Simulation summary

Within Boltzmann equation in the hybrid HSE06, with P's mass set to 10.8, B6P (R-3m) (temperature: 300, grain: 2, mass of: P, mass: 10.8) is found to have a mean lattice thermal conductivity at 300 K by the Boltzmann equation in HSE06, with one element's mass changed of 221.72 W/(m K), a lattice thermal conductivity in its best direction at 300 K by the Boltzmann equation in HSE06, with one element's mass changed of 222.83 W/(m K), a lattice thermal conductivity in its worst direction at 300 K by the Boltzmann equation in HSE06, with one element's mass changed of 219.49 W/(m K), a ratio of the best direction's lattice thermal conductivity to the worst's at 300 K by the Boltzmann equation in HSE06, with one element's mass changed of 1.02, a mean lattice thermal conductivity with one isotope of each element at 300 K by the Boltzmann equation in HSE06, with one element's mass changed of 271.16 W/(m K) and a mean width of the phonons, as a share of their frequency, at 300 K by the Boltzmann equation in HSE06, with one element's mass changed of 0.11 %.